Simulation summary

ordered W0.5Mo0.5S0.5Se1.5 (P3m1, trigonal), +2% uniaxial strain along [11-20], other dimensions held; DFT-LDA; electron effective mass 0.71 m_0
β-SiBr4, +0.5% biaxial strain in the (100) plane; r²SCAN+D3(BJ); electron effective mass 0.73 m_0
ordered PbS0.25Se0.75 (Pmm2, orthorhombic); rev-vdW-DF2 (remark: doubtful); electron effective mass 0.14 m_0
Ba2SrSn3O9 (Cmmm); DFT (PBEsol); electron effective mass 0.17 m_0